formula	system	method	remark	result
rs-CaO (16-f.u. supercell, 2 Ca replaced with Sr)	one quasi-random cell, stress-free, space group Fmmm	r²SCAN+rVV10	not checked against measurements	average Sr bond length 2.482 Å; minimum bond length around Sr 2.470 Å; ECN of Sr 6; largest deviation of Sr from its ideal lattice site 0.01 Å; average Ca bond length 2.402 Å; minimum bond length around Ca 2.334 Å
perovskite SrTiO3 with 4 Sr replaced by Ba in a supercell of 8 formula units	one quasi-random cell, (111) film clamped to the lattice of SrRuO3, space group Cc	r²SCAN+rVV10	not checked against measurements; for one orientation of the dopants	average Sr bond length 2.750 Å; minimum bond length around Sr 2.686 Å; ECN of Sr 11.8; largest deviation of Sr from its ideal lattice site 0.09 Å; average Ba bond length 2.800 Å; minimum bond length around Ba 2.746 Å